Crystal & Symmetry & System & Functional & Remark & Mean outward shift of the defect site's first shell of neighbours [Å] & Largest shift of a host atom [Å] \\
\hline
Fe2Co & R32 & neutral Co vacancy, 24-atom cell & GGA-PBEsol & doubtful & -0.026 & 0.042 \\